| compound | system | method | remark | excess energy per atom relative to the bulk metal [eV] |
|---|---|---|---|---|
| Pt 3-mer on clean Si(100) reconstructed p(2×2) with buckled dimers | lowest-energy structure found, surface reactions included | rev-vdW-DF2 | the same calculation in r2SCAN+rVV10 missed its lab check; it reacts with the surface, and a lower structure may well be missing | -0.43 |